Computed values

Crystal  Case  Theory  DOS near EF (about ±0.2 eV) [states/eV per atom]
Pt₂Au  (0001) slab, slab thickness ca. 14 Å, Miller indices {111} in the underlying cubic lattice, Ir substitution at the outermost Pt positions  r2SCAN meta-GGA  1.521